Calculated properties

Ge₇Si in P4̄m2, No. 115 by GFN1-xTB (tight binding) => volume 24.1 Å³ per atom
Hf3Ta2CrN6 in P3m1 by PBEsol+SOC => density of states within about 0.4 eV of the Fermi level 0.354 states/eV per atom, largest spin moment on one atom 2.030 μB, largest orbital moment on one atom, in size 0.005 μB
Mn₃Si₄ in I4/mmm, No. 139, collinear AFM, moments changing sign from one (110) plane to the next by r2SCAN meta-GGA (remark: doubtful) => largest spin moment on one atom 1.314 μB
As₂Sb₂TiZr₃ in P3̄m1, No. 164, P3m1 site ordering, fraction of unlike pairs = 5% by GGA-PBEsol (remark: doubtful: a label or description may not fit the structure that was computed) => density of states within about 0.4 eV of the Fermi level 0.364 states/eV per atom, energy relative to the P3m1 order with 20% unlike pairs 2.648 meV/atom
In6AlAs6Sb in R3m by SevenNet-l3i5 (machine-learned potential) => elastic constant C44 18.55 GPa, Poisson's ratio (Hill average) 0.314, Vickers hardness (empirical estimate) 3.113 GPa, longitudinal speed of sound in a polycrystal 3.848 km/s, transverse speed of sound in a polycrystal 2.002 km/s, elastic Debye temperature 215.4 K
Cs₂Li₄O₆W in P3̄m1, No. 164 by GGA-PBEsol => formation energy -1.94 eV per atom
Hg₃Se₄Sn in I4̄2m, No. 121, [100] axis strained by +2%, remaining dimensions unchanged by GGA-PBEsol => energy relative to the unstrained cell 1.909 meV/atom, uniaxial stress, positive in tension 1.029 GPa
IrCo5Ag2 in Amm2, -1% uniaxial strain along [001] by r2SCAN meta-GGA => calculated band gap 0.00 eV
Fe₅Ta₄Ti in P4/mmm, No. 123, ε_biax = +1.2% in the (001) plane by r2SCAN meta-GGA (remark: doubtful) => net magnetic moment 0.39 μB per atom
GeNi₅ in Cmmm, No. 65 by PET-OMat-S (machine-learned potential) => shear modulus (Hill average) 70.40 GPa, Young's modulus (Hill average) 188.0 GPa, Poisson's ratio (Hill average) 0.336, longitudinal speed of sound in a polycrystal 5.594 km/s, transverse speed of sound in a polycrystal 2.783 km/s, elastic Debye temperature 416.2 K
CdHgSeTe in P4/nmm, No. 129 by r2SCAN meta-GGA => formation energy -0.31 eV per atom
Br₄Cl₂LiRbTe in C2, No. 5, at the lattice parameters of CsLiTeBr₄Cl₂ by GGA-PBEsol => mean electron effective mass 1.80 electron masses
C₂₂F₁₄ in C2/m, No. 12, P = 8 GPa by HSE06+D3 => longest distance from C to its first shell of neighbours 1.393 Å, change in volume -22.16 %
TaV2Mo3 in I4/mmm by PET-MAD-S 1.6 (machine-learned potential) => volume 15.4 Å³ per atom
C₃SiSn₄ in R3m, No. 160 by BEEF-vdW => calculated band gap 0.00 eV
HgTe₅Zn₄ in R3m, No. 160, -1% [0001] uniaxial strain by HSE06 hybrid DFT => calculated band gap 1.34 eV